Calculated properties

hexagonal La₃TiO₆ (P6̄2m) by SevenNet-l3i5 (machine-learned potential) -> lowest zone-centre optic mode frequency (negative when imaginary) 74.40 1/cm